Simulation summary

SOGGA predicts that the (10-11) Cu7Al6 surface (space group R-3m) (8.3-Å-thick slab) (remark: doubtful: it includes the strain energy of another functional's geometry) has a surface energy γ of 1.55 J m⁻². HSE03 predicts that the (0001) MgCoO3 surface (space group R-3) (13.5-Å-thick slab) has a highest spin moment of any atom of 1.041 Bohr magnetons. DFT (PBEsol) gives NbMo (space group Pm-3m) a volume of 16.3 Å³/atom. r2SCAN+D3(BJ) predicts that a Sb_i⁰ center in Pd7InSb2As2 (space group C2/m) (supercell of 48 atoms) has a DOS near E_F (about ±0.4 eV) of 0.332 states/eV per atom.